Formula  Space group  Method  Log moment slope with log volume  Hydrostatic bulk modulus [GPa]
Ti2NiIr2AuAl2  P-4m2  r²SCAN  0.61  202